According to r2SCAN+U, CuMgO2 [#67] has a largest local moment of 0.62 μ_B, a J<sub>s</sub> of 0.00 T and a FM stabilisation energy against the most favourable competing order of -101 meV per magnetic atom.
At the r2SCAN level, the (40-1) surface of Ta4CN [C2/m] shows a workfunction of 3.84 eV.
According to r2SCAN+rVV10, rhombohedral In<sub>3</sub>SnO<sub>6</sub> (indium tin oxide) [R3] has a formation enthalpy of -1.76 eV/atom.
At the r2SCAN level, monoclinic HgBe<sub>4</sub>I<sub>10</sub> (mercury beryllium iodide) [C2/m] shows a shear modulus G of 4 GPa and an elastic modulus (E) of 9 GPa.
At the HSE06 level, In4S3 [Pnnm] shows a net magnetization of 0.00 μB/atom.
According to Boltzmann equation in r2SCAN, SmYbHf2Si8C3N11 [P1] has a fraction of the phonon thermal conductivity carried by interband tunneling at 300 K (r2SCAN BTE) of 25.74 %, a highest-to-lowest directional ratio of lattice thermal conductivity κ<sub>l</sub> at 300 K obtained by solving the BTE with r2SCAN force constants of 1.18, a 300 K lattice thermal conductivity (LTC) in the lowest-κ direction from r2SCAN Boltzmann transport calculations of 1.73 W/m-K, a mean phonon Γ/ω (r2SCAN, 300 K) of 3.9 % and an average lattice thermal conductivity at 300 K (r2SCAN) of 1.94 W/m-K.
At the Boltzmann equation in PET-MAD, on a structure that the potential relaxed and DFT didn't level, monoclinic Na<sub>3</sub>Li<sub>3</sub>As<sub>2</sub> (sodium lithium arsenide) [P2<sub>1</sub>/m] (temperature: 300) shows a relative coherence contribution to the lattice thermal conductivity at 300 K (BTE, machine-learned potential) of 21.00 %, a τ<sub>4ph</sub>⁻¹/τ<sub>tot</sub>⁻¹ for heat-carrying phonons at T = 300 K (machine-learned potential, Boltzmann equation) of 15.0 %, a Λ<sub>50</sub> at 300 K (phonon BTE, MLIP) of 9.2 nm, a MLIP lattice thermal conductivity in the a direction at 300 K from the phonon BTE of 1.28 W/m-K, a b-axis lattice thermal conductivity at 300 K (machine-learned interatomic potential, phonon BTE) of 1.73 W/m-K and a c-axis lattice thermal conductivity at 300 K from the Boltzmann transport equation with a machine-learned potential of 1.01 W/m-K.
At the r2SCAN+U level, LaGdCuTiO6 [P1] shows a formation enthalpy of -3.10 eV/atom.
According to r2SCAN, orthorhombic Ni<sub>5</sub>Al<sub>6</sub>O<sub>14</sub> (nickel aluminum oxide) [Pmma] has a bulk modulus B<sub>0</sub> of 208 GPa.
According to HSE06, trigonal YGeTaO<sub>6</sub> [P312] has a computed electronic band gap of 5.12 eV.
At the r2SCAN+rVV10 level, orthorhombic Os<sub>2</sub>O<sub>3</sub>Br<sub>4</sub> [Pmmm] shows a volume of 20.6 A^3/atom.
At the r2SCAN level, cubic KBaInMoO<sub>6</sub> [F-43m] shows an ε<sub>∞</sub> of 4.75, a lowest optical phonon frequency ω<sub>opt</sub>(Γ) of 109 cm⁻¹ and a highest zone-centre vibrational frequency including the LO shift of 831 cm⁻¹.
According to r2SCAN, Ca3LaO4 [Pm-3m] has a shear modulus G of 73 GPa and an elastic modulus (E) of 183 GPa.
According to r2SCAN+U, orthorhombic Pb<sub>2</sub>Fe<sub>2</sub>Si<sub>2</sub>O<sub>9</sub>(010) surface [Pbcn] has an ionization potential of 5.38 eV.
In experiments on Zr3Al2 (P42/mnm), the band gap is 0 eV (metallic, no gap). According to r2SCAN, tetragonal intermetallic Zr<sub>3</sub>Al<sub>2</sub> [P4<sub>2</sub>/mnm] has a computed electronic band gap of 0.00 eV.
At the at 0 K, the Pockels tensor level, tetragonal Ba<sub>2</sub>Al<sub>6</sub>SnTe<sub>12</sub> (barium aluminum tin telluride) [P4/n] shows a maximum clamped Pockels coefficient r^S of 0.00 pm/V, a maximum ratio of clamped n³r to the dielectric constant in the field direction of 0.00 pm/V and a maximum clamped electro-optic figure of merit n³r of 0.0 pm/V.